First-principles data

[one-shot HSE06 on r2SCAN+rVV10 orbitals and geometries] M-phase (P21/c) HfO2 (111) film with 6 layers of metal ions and vacuum on both sides, bare, doped with 2 N for O and 1 O vacancy per 49 Å² cell, dopants in the second cation layer (remark: not checked against measurements; includes a lasting rearrangement of the host; includes a move of the O vacancy to the surface): dissolution energy of N from NH3 with formation of H2O = 2.674 eV per N
[r2SCAN on r2SCAN+rVV10 geometries] free-standing ZrO2 slab (parent phase: polar orthorhombic Pca21, orientation: (100), cation layers: 6), polar axis c, 1×2 cell, bare, doped with 1 N for O and 1 F for O per 51 Å² cell, dopants in the outermost cation layer (remark: not checked against measurements): solution energy of N taking up HF and NH3 and giving off H2O = 1.111 eV per N, doping-induced shift of the dopant-side vacuum level relative to the far-side vacuum level = -0.41 eV
[PBEsol on r2SCAN+rVV10 geometries] free-standing wurtzite (P6_3mc) ZnO(0001) slab with 7 cation layers, 2×2 cell, with 2 × (OH⁻ added on the positive face and H⁺ added on the negative face), doped with 2 N for O and 1 O vacancy per 36 Å² cell, dopants in the outermost cation layer at the polarization's positive face (remark: not checked against measurements): dissolution energy of N from NH3 with formation of H2O = 0.894 eV per N